- amorphous InGaZnO4, O atom (neighbours Ga at 1.81 Å (which has 4 O), Zn at 1.93 Å (5 O), Zn at 2.01 Å (3 O); 2.6 Å from the defect) at interstitial H (charge -1; as H on metal; nearest metals Zn at 1.6 Å, Zn at 1.8 Å, Ga at 2.6 Å, Zn at 2.7 Å and In at 3.2 Å): r2SCAN ΔSCF (remark: not checked against measurements; a learned potential made the glass; usually not the lowest form at this charge; without the cell's charged background, about 0.2 eV higher per unit of positive charge) O 1s XPS binding energy shift vs. the mean over O atoms in the defect-free film -0.75 eV
- α-cristobalite SiO2(101) with 4.9 single silanols per nm², O atom (in C2H6AlO3; bonded to H and O; donating an H bond to O) of the adsorbed product of the step O-AlMe2* + O3 → O-AlMe(CH2-OOOH)* (earlier: AlMe3 monomer binds at O-H and loses Me as CH4), coverage 0.61 per nm²: PBEsol ΔSCF on r2SCAN+rVV10 geometries (remark: not checked against measurements; the product may have lower forms; less sure, as electrons probably drifted into a level that the hole pulls down) O 1s XPS chemical shift referenced to the O-bonded O atom of gas-phase O3 -2.89 eV
- amorphous Al2O3 surface at a coverage of 7.2 OH per nm², O atom (bonded to C, and to Al of the surface) of intact adsorbed tBuCOOH, surface concentration Γ = 0.90 nm⁻²: HSE06 ΔSCF on r2SCAN+rVV10 geometries (remark: not checked against measurements; one small patch, and a learned potential made the glass; the surface is metastable, as it has a lower form) core-level O 1s binding-energy shift (relative to O bonded to C in gaseous tBuCOOH) 0.49 eV
- uncovered (111) face of copper, O atom (bonded to 3 Cu of the surface) of reacted O3 (split into O2 (on Cu) and O (on Cu)), surface concentration Γ = 1.14 nm⁻²: PBEsol ΔSCF on r2SCAN+rVV10 geometries (remark: not checked against measurements; other products may be lower) O 1s binding energy shift relative to O bonded to O in gas-phase O3, after adding the work function of the adsorbate-free surface -7.84 eV
- periclase (magnesium monoxide), O monovacancy (V_O), charge 0, atom: O with 6 Mg at 2.10 to 2.11 Å, 3.0 Å from the defect: HSE06 ΔSCF on r2SCAN geometries (remark: such values missed their lab check) binding-energy shift of the O 1s photoemission peak from its position in the defect-free material -0.11 eV
- nitrided SiO2 on Si(001), O atom (bonded to 2 Si at 1.63 to 1.64 Å with an angle of 142°; 3.2 Å from the defect's centre; 1.7 Å into the amorphous SiO2 from the interface) at a Si dangling bond (backed by three Si, a model of the Pb1 centre) (charge 0; spin moment 1 μB; 0.6 Å into the Si from the interface) in a stack: PBEsol ΔSCF on HSE06 geometries (remark: atoms' shifts narrowly missed their lab check; one small model of the interface; the mean of any spin-split line) O 1s binding energy shift relative to the average inside the defect-free amorphous SiO2 -0.55 eV
- amorphous Ga2O3, O atom (neighbours Ga at 1.84 Å (which has 4 O), Ga at 1.86 Å (4 O), Ga at 1.91 Å (5 O)), no defects, quench #1: r2SCAN ΔSCF (remark: not checked against measurements; a learned potential made the glass) O 1s XPS binding energy shift vs. the mean over O atoms in the defect-free film -0.11 eV
- amorphous HfO2/amorphous SiO2 heterostructure, O atom (bonded to 1 Si at 1.63 Å and 1 Ti at 1.78 Å with an angle of 170°; bonded to the added Ti; 0.6 Å into the amorphous SiO2 from the interface) at Ti on Hf's site (charge 0; 0.4 Å into the amorphous HfO2 from the interface) in a stack: r2SCAN ΔSCF on HSE06 geometries (remark: atoms' shifts narrowly missed their lab check; one small model of the interface; includes this model's interface dipole) O 1s binding energy shift relative to the average inside the defect-free amorphous HfO2 0.71 eV
- amorphous oxide with a metal composition of In:Ga:Zn = 10:1:1, O atom (neighbours In at 2.08 Å (which has 6 O), In at 2.12 Å (5 O), In at 2.17 Å (5 O)), no defects, quench #4: r2SCAN ΔSCF (remark: not checked against measurements; a learned potential made the glass) O 1s XPS binding energy shift vs. the mean over O atoms in the defect-free film -0.51 eV
- amorphous oxide with a metal composition of In:Ga:Zn = 3:1:1, O atom (of a hydroxyl; neighbours Ga at 2.04 Å (which has 5 O), In at 2.28 Å (5 O), In at 2.34 Å (6 O); H at 0.979 Å; 0.98 Å from the defect) at interstitial H (charge +1; as a hydroxyl; nearest metals Ga at 2.5 Å, Zn at 2.6 Å, In at 2.7 Å, In at 2.9 Å and In at 3.1 Å): LAK ΔSCF on r2SCAN geometries (remark: a learned potential made the glass; without the cell's charged background, about 0.2 eV higher per unit of positive charge) O 1s XPS binding energy shift vs. the mean over O atoms in the defect-free film 2.16 eV
- monoclinic hafnium(IV) oxide, Si substitutional on Hf paired with the N interstitial (Si_Hf–N_i), charge +1, atom: O with 1 N at 1.42 Å and 2 Hf at 2.11 to 2.26 Å, 1.4 Å from the defect: r2SCAN ΔSCF (remark: such values missed their lab check) O 1s core-level shift relative to the same site in the perfect crystal 2.08 eV, O 1s core-level binding energy shift relative to the average over O sites in the perfect crystal 1.83 eV, initial-state O 1s binding-energy shift with respect to the corresponding site in the pristine crystal 1.92 eV, core-hole screening component of the oxygen 1s XPS chemical shift vs. the same crystallographic site in the defect-free crystal 0.16 eV